DFT results

Q: What does r2SCAN on r2SCAN+rVV10 geometries give for a surface W atom (bonded to 2 O and 10 W, and to C of the adsorbate; 1.1 Å below the adsorbate-free surface's top heavy atom) beside the adsorbed product of the step InMe3 → InMe2* + Me* on W(110), with half a layer of O in threefold hollows (2×1) (coverage 0.88 per nm²) (remark: the product may have lower forms)?
A: The W Bader charge (ground state) is 0.76 e and the final-state Bader charge of W, including the core-hole charge is 0.20 e.